DFT results

Q: What does r²SCAN give for one excess H2O in molecular or dissociated (2 OH) form in a-InGaZnO$_4$ generated by melt quenching at 3 K/ps (at a site beside a void where it rests at charge 0 as two hydroxyls, with O bonded to Zn at 2.17 Å, In at 2.21 Å, Ga at 2.31 Å, and O bonded to Ga at 1.99 Å, In at 2.15 Å) (remark: a learned potential made the glass; not checked against measurements, and a related check on crystals missed; one site in one model)?
A: The reaction energy for dissociation of the molecule into two hydroxyls is -0.37 eV.